Calculations on the aluminum telluride Al₂Te₅ (No. 15) with r2SCAN+rVV10 yield a cell volume per atom of 34 A^3/atom. Calculations on Ni2MnGa (Fm-3m) with DFT (r2SCAN) yield a cell volume per atom of 12 A^3/atom. Calculations on ordered Hf₀.₂₅Ti₀.₇₅C (No. 221) with DFT (r2SCAN) yield a cell volume per atom of 11 A^3/atom. Calculations on the tungsten molybdenum carbide W₂Mo₂C₃ (No. 194) with DFT (r2SCAN) yield a cell volume per atom of 11 A^3/atom. Calculations on In31 N1 O31 Tc1 (No. 8) with DFT (r2SCAN) yield a cell volume per atom of 18 A^3/atom. Calculations on the iron cobalt boride FeCoB₈ (No. 115) with DFT (r2SCAN) yield a cell volume per atom of 7 A^3/atom. Calculations on LuY2BiO7 (Cmcm) with DFT (r2SCAN) yield a cell volume per atom of 14 A^3/atom. With r2SCAN+rVV10, we obtain for the palladium ruthenium iridium telluride PdRuIr₂Te₈ (No. 2) a cell volume per atom of 24 A^3/atom. With DFT (r2SCAN), we obtain for the tantalum silicide Ta₂₀Si₁₃ (No. 15) a cell volume per atom of 16 A^3/atom. With DFT (r2SCAN), we obtain for the niobium nitride Nb₂N₃ (No. 137) a cell volume per atom of 10 A^3/atom. Calculations on Ba16 O40 Os1 Ti1 W6 (No. 8) with hybrid DFT (HSE06) yield a cell volume per atom of 15 A^3/atom. With DFT (r2SCAN), we obtain for Ga1 I1 Te1 (No. 14) a cell volume per atom of 37 A^3/atom.